amorphous indium gallium oxide (3:1 In:Ga) with one O replaced by Cl (EF = CBM, chemical-potential references ½Cl2, ½O2) was studied in DFT (r2SCAN) (remark: a learned potential made the glass; not checked against measurements; some sites trap no further electrons), where its formation energy spread (1σ) over sites at charge +1 equals 0.29 eV.